formula & symmetry & functional & direct absorption onset at α = 1 μm⁻¹ [eV] & computed offset of the absorption onset above the band gap [eV] & direct absorption onset at α = 10 μm⁻¹ [eV] & coefficient of direct absorption for 589 nm light [per μm] & limiting efficiency of a 0.5-micrometre-thick solar cell based on the direct absorption spectrum [%] \\
\hline
potassium silver zinc chloride K$_{2}$AgZnCl$_{5}$ & Cmc2$_{1}$ & r2SCAN+rVV10 shifted to the HSE06 gap & 4.49 & 0.50 & 6.20 & 0.00 & 0.0 \\
potassium sodium hafnium sulfide K$_{3}$NaHf$_{2}$S$_{6}$ & C2/m & r2SCAN shifted to the HSE06 gap & 3.59 & 0.38 & 3.66 & 0.00 & 0.9 \\
barium actinium platinum oxide BaAc$_{2}$PtO$_{5}$ & P4/mbm & r2SCAN shifted to the HSE06 gap & 3.99 & 0.38 & 4.13 & 0.00 & 0.0 \\
Cs3PbCo2F9 & P-3m1 & r2SCAN+U shifted to the HSE06 gap & 5.91 & 0.77 & 6.43 & 0.00 & 0.0 \\
barium niobium vanadium oxide BaNbVO$_{6}$ & P3 & r2SCAN shifted to the HSE06 gap & 4.39 & 0.17 & 4.49 & 0.00 & 0.0 \\
strontium cadmium cobalt fluoride SrCdCoF$_{6}$ & P-31c & r2SCAN+U shifted to the HSE06 gap & 5.91 & 1.60 & 7.60 & 0.00 & 0.0 \\
CaAgPO4 & Cmcm & r2SCAN shifted to the HSE06 gap & 4.96 & 1.17 & 6.63 & 0.00 & 0.0 \\
BeAgAsO$_{4}$ & I-4 & r2SCAN shifted to the HSE06 gap & 4.44 & 0.86 & 6.09 & 0.00 & 0.0 \\
C26H26Cd2N4O10 & P-1 & r2SCAN+rVV10 shifted to the HSE06 gap & 4.37 & 0.02 & 4.85 & 0.00 & 0.0 \\
potassium sodium gallium bromide K$_{2}$NaGaBr$_{4}$ & P2/m & r2SCAN+rVV10 shifted to the HSE06 gap & 4.22 & 0.15 & 4.67 & 0.00 & 0.0 \\
BaLi$_{3}$NaB$_{6}$O$_{12}$ & R-3 & r2SCAN shifted to the HSE06 gap & 7.78 & 0.62 & 8.33 & 0.00 & 0.0 \\
C$_{14}$H$_{16}$N$_{4}$S$_{2}$Si & P-1 & r2SCAN+rVV10 shifted to the HSE06 gap & 3.73 & 0.35 & 4.57 & 0.00 & 0.5 \\
cesium rubidium calcium chloride Cs$_{2}$RbCa$_{2}$Cl$_{7}$ & I4/mmm & r2SCAN+rVV10 shifted to the HSE06 gap & 6.69 & 0.20 & 7.32 & 0.00 & 0.0 \\
NiZnGe$_{2}$O$_{6}$ & P2$_{1}$/c & r2SCAN+U shifted to the HSE06 gap & 4.54 & 0.77 & 5.37 & 0.00 & 0.0 \\
PbCu$_{2}$Te$_{2}$O$_{6}$Cl$_{2}$ & P2$_{1}$ & r2SCAN shifted to the HSE06 gap & 3.42 & 0.09 & 3.47 & 0.00 & 1.6 \\
rubidium uranium titanium oxide RbUTiO$_{5}$ & C2/c & r2SCAN+U shifted to the HSE06 gap & 5.09 & 1.27 & 5.25 & 0.00 & 0.0 \\
InPSeS$_{3}$ & P1 & r2SCAN+rVV10 shifted to the HSE06 gap & 3.38 & 0.29 & 3.69 & 0.00 & 1.8 \\
sodium thallium aluminum fluoride NaTl$_{2}$Al$_{3}$F$_{12}$ & R-3m & r2SCAN shifted to the HSE06 gap with spin–orbit coupling & 6.60 & 0.02 & 6.60 & 0.00 & 0.0 \\
rubidium silver magnesium selenide RbAgMgSe$_{2}$ & Cmme & r2SCAN+rVV10 shifted to the HSE06 gap & 3.24 & 0.41 & 3.82 & 0.00 & 2.5 \\
K$_{2}$UB$_{2}$O$_{6}$ & R-3m & r2SCAN+U shifted to the HSE06 gap & 3.64 & 0.71 & 5.91 & 0.00 & 0.8 \\
BiB4O6(OH)3 & P-1 & r2SCAN shifted to the HSE06 gap with spin–orbit coupling & 5.27 & 0.17 & 5.52 & 0.00 & 0.0 \\
ZnN$_{2}$O$_{6}$ & R3 & r2SCAN+rVV10 shifted to the HSE06 gap & 4.63 & 1.11 & 4.67 & 0.00 & 0.0 \\
Na$_{2}$KSbBr$_{6}$ & R3 & r2SCAN shifted to the HSE06 gap with spin–orbit coupling & 3.69 & 0.02 & 3.69 & 0.00 & 0.6 \\
calcium tin oxide Ca$_{3}$Sn$_{2}$O$_{7}$ & Cmc2$_{1}$ & r2SCAN shifted to the HSE06 gap & 4.65 & 0.20 & 5.15 & 0.00 & 0.0 \\
FrH$_{2}$I & Pmmn & r2SCAN shifted to the HSE06 gap with spin–orbit coupling & 5.11 & 0.05 & 5.34 & 0.00 & 0.0 \\
potassium sodium niobium oxide KNaNb$_{2}$O$_{6}$ & Pm & r2SCAN shifted to the HSE06 gap & 4.33 & 0.98 & 4.55 & 0.00 & 0.0 \\
C$_{16}$H$_{19}$BrO$_{3}$S & P-1 & r2SCAN+rVV10 shifted to the HSE06 gap & 4.43 & 0.23 & 4.54 & 0.00 & 0.0 \\
Rb4CaBr6 & R-3c & r2SCAN+rVV10 shifted to the HSE06 gap & 5.57 & 0.03 & 6.41 & 0.00 & 0.0 \\
cesium potassium thallium oxide Cs$_{2}$KTlO$_{3}$ & C2/m & r2SCAN+rVV10 shifted to the HSE06 gap & 3.06 & 0.07 & 3.48 & 0.00 & 3.7 \\
C$_{13}$H$_{13}$ClN$_{2}$OS & P-1 & r2SCAN+rVV10 shifted to the HSE06 gap & 3.56 & 0.08 & 3.57 & 0.00 & 1.0 \\
PbNa$_{2}$GeCl$_{6}$ & R3 & r2SCAN shifted to the HSE06 gap with spin–orbit coupling & 3.59 & 0.04 & 4.00 & 0.00 & 0.8 \\
NpCs$_{2}$Cl$_{4}$F$_{2}$ & C2/m & r2SCAN+rVV10 shifted to the HSE06 gap & 4.03 & 0.09 & 6.41 & 0.00 & 0.0 \\